Within HSE06 on r²SCAN geometries, an O atom (of a hydroxyl; neighbours In at 2.11 Å (which has 6 O), In at 2.14 Å (6 O); H at 0.980 Å; 0.98 Å from the defect) at interstitial H (charge +1; as a hydroxyl; nearest metals In at 2.6 Å, Zn at 2.6 Å, In at 2.6 Å, Ga at 2.7 Å and Zn at 2.9 Å) in melt-quenched amorphous InGaZnO4 (quench rate 3 K/ps) (remark: such values missed their lab check; a learned potential made the glass; includes a lasting rearrangement of the glass; the sign means little, as η is near 1) is found to have a quadrupole coupling C_Q of ¹⁷O of 6.82 MHz and a field-gradient asymmetry η of 0.70.